DFT results

Crystal & Symmetry & Method & Refractive index at long wavelengths & Electronic permittivity & Refractive index at 589 nm & Birefringence at long wavelengths & Birefringence at 589 nm & Onset of direct absorption at 1 per μm [eV] \\
\hline
tetragonal Cm$_2$Ti$_2$O$_5$S$_2$ & I4/mmm, No. 139 & r²SCAN shifted to the HSE06 gap & 2.47 & 6.09 & 2.62 & 0.004 & 0.012 & 2.75 \\